First-principles data

r²SCAN gives CuFe5O8 [F-43m] a density of 5.29 g/cm³, an energy above competing phases of 61 meV/atom, a cohesive energy of 5.07 eV/atom and a states at Fermi level of 0.11 per eV per atom.